| Crystal | Space group | Case | Theory | Result |
|---|---|---|---|---|
| LiNbO3 | R3c | LiNbO3-type structure, in biaxial tension in (11-20), equal strains in the plane, free along its normal | DFT-PBEsol | mean in-plane Cauchy stress at a biaxial strain of 0.8% 1.86 GPa; mean in-plane Cauchy stress at a biaxial strain of 2% 4.48 GPa; mean in-plane Cauchy stress at a biaxial strain of 4% 8.15 GPa; mean in-plane Cauchy stress at a biaxial strain of 6% 10.6 GPa |
| ZnO | P63mc | wurtzite structure, in biaxial tension in (11-20), equal strains in the plane, free along its normal | DFT-r2SCAN | mean in-plane Cauchy stress at a biaxial strain of 15% 18.0 GPa; mean in-plane Cauchy stress at a biaxial strain of 16% 18.7 GPa |
| ruthenium monosilicide | #221 | (100) equi-biaxial tensile straining with free Poisson relaxation perpendicular to the plane | DFT-PBEsol | mean in-plane Cauchy stress at a biaxial strain of 0.8% 4.62 GPa; mean in-plane Cauchy stress at a biaxial strain of 2% 11.1 GPa; mean in-plane Cauchy stress at a biaxial strain of 4% 20.5 GPa; mean in-plane Cauchy stress at a biaxial strain of 6% 28.2 GPa |